Within HSE, TiZr2N (space group Immm, orthorhombic) (lattice fixed to that of HfZr2N) is found to have a lowest optical phonon at the zone centre (negative if imaginary) of 151.3 cm⁻¹.
Within N12, V5Ni (space group Cmmm, orthorhombic) (P = 3 GPa) is found to have a density of states within about 0.2 eV of the Fermi level of 1.261 states/eV per atom.